First-principles data

Compound & Space group & System & Functional & Remark & Result \\
\hline
ReSi$_{15}$Ta$_{48}$ & P1 & single rhenium impurity atom & r²SCAN & with the Re on Ta & dopant heat of solution ΔH$_{sol}$ 0.01 eV; E$_{sol}$(dopant) at the solubility limit 1.04 eV; change in supercell volume induced by a single dopant atom -4.4 Å3; vacancy–solute binding energy E$_b$ 0.17 eV \\
Ge$_{15}$Ni$_{16}$Tl & Pm & single thallium impurity atom & r²SCAN & - & dopant heat of solution ΔH$_{sol}$ 1.15 eV; E$_{sol}$(dopant) at the solubility limit 1.15 eV; change in supercell volume induced by a single dopant atom 8.4 Å3; vacancy–solute binding energy E$_b$ 0.57 eV \\
GdAg9Au17 & Imm2 & dilute Gd solute & r²SCAN & with the Gd on Ag & dopant heat of solution ΔH$_{sol}$ -1.99 eV; E$_{sol}$(dopant) at the solubility limit 0.76 eV; change in supercell volume induced by a single dopant atom 10.6 Å3; vacancy–solute binding energy E$_b$ 0.32 eV \\
Nb$_{11}$RuSi$_{24}$ & C222 & single ruthenium impurity atom & GGA-PBEsol & - & dopant heat of solution ΔH$_{sol}$ -1.23 eV; E$_{sol}$(dopant) at the solubility limit 0.61 eV; change in supercell volume induced by a single dopant atom -5.7 Å3; vacancy–solute binding energy E$_b$ 0.31 eV \\
Mo$_{26}$U & Im$\bar{3}$m & single uranium impurity atom & r²SCAN & - & dopant heat of solution ΔH$_{sol}$ 0.90 eV; E$_{sol}$(dopant) at the solubility limit 0.90 eV; change in supercell volume induced by a single dopant atom 3.7 Å3; vacancy–solute binding energy E$_b$ 0.58 eV \\
Ag$_9$Au$_{17}$Te & Imm2 & single tellurium impurity atom & r²SCAN & - & dopant heat of solution ΔH$_{sol}$ 0.88 eV; E$_{sol}$(dopant) at the solubility limit 1.06 eV; change in supercell volume induced by a single dopant atom 10.1 Å3; vacancy–solute binding energy E$_b$ 0.36 eV \\
In$_{26}$Zr & I4/mmm & single zirconium impurity atom & GGA-PBEsol & - & dopant heat of solution ΔH$_{sol}$ 0.04 eV; E$_{sol}$(dopant) at the solubility limit 1.23 eV; change in supercell volume induced by a single dopant atom -15.9 Å3 \\
Al$_7$Cu$_{24}$Sn & Fm$\bar{3}$m & single tin impurity atom & r²SCAN & - & dopant heat of solution ΔH$_{sol}$ 0.58 eV; E$_{sol}$(dopant) at the solubility limit 0.58 eV; change in supercell volume induced by a single dopant atom 7.9 Å3; vacancy–solute binding energy E$_b$ 0.25 eV \\
AuGe$_{15}$Ta$_{48}$ & P1 & single gold impurity atom & r²SCAN & - & dopant heat of solution ΔH$_{sol}$ 0.49 eV; E$_{sol}$(dopant) at the solubility limit 0.95 eV; change in supercell volume induced by a single dopant atom 4.8 Å3; vacancy–solute binding energy E$_b$ 0.16 eV \\
InIr$_{24}$Ni$_{11}$ & Pmmm & single indium impurity atom & r²SCAN & with the In on Ir & dopant heat of solution ΔH$_{sol}$ 0.19 eV; E$_{sol}$(dopant) at the solubility limit 0.61 eV; change in supercell volume induced by a single dopant atom 4.9 Å3; vacancy–solute binding energy E$_b$ 0.15 eV \\
Ge$_{15}$STa$_{48}$ & P1 & single sulfur impurity atom & r²SCAN & - & dopant heat of solution ΔH$_{sol}$ -1.79 eV; E$_{sol}$(dopant) at the solubility limit 0.42 eV; change in supercell volume induced by a single dopant atom -5.1 Å3; vacancy–solute binding energy E$_b$ 0.50 eV \\
B$_{16}$IrRu$_7$ & Pmm2 & single iridium impurity atom & r²SCAN & - & dopant heat of solution ΔH$_{sol}$ -0.32 eV; E$_{sol}$(dopant) at the solubility limit 0.21 eV; change in supercell volume induced by a single dopant atom 1.2 Å3; vacancy–solute binding energy E$_b$ 0.54 eV \\
Mo$_{26}$Sc & Im$\bar{3}$m & single scandium impurity atom & r²SCAN & - & dopant heat of solution ΔH$_{sol}$ -0.14 eV; E$_{sol}$(dopant) at the solubility limit -0.14 eV; change in supercell volume induced by a single dopant atom 2.7 Å3; vacancy–solute binding energy E$_b$ 0.10 eV \\
Hf15MoGe16 & Cm & dilute Mo solute & r²SCAN & - & dopant heat of solution ΔH$_{sol}$ 0.87 eV; E$_{sol}$(dopant) at the solubility limit 1.68 eV; change in supercell volume induced by a single dopant atom -5.2 Å3; vacancy–solute binding energy E$_b$ 0.46 eV \\
CuRu$_{15}$Ti$_{16}$ & Fm$\bar{3}$m & single copper impurity atom & r²SCAN & - & dopant heat of solution ΔH$_{sol}$ 0.21 eV; change in supercell volume induced by a single dopant atom -0.2 Å3; vacancy–solute binding energy E$_b$ -0.01 eV \\
Hf15NbGe16 & Cm & dilute Nb solute & r²SCAN & - & dopant heat of solution ΔH$_{sol}$ -0.47 eV; E$_{sol}$(dopant) at the solubility limit 0.89 eV; change in supercell volume induced by a single dopant atom -3.2 Å3; vacancy–solute binding energy E$_b$ 0.23 eV \\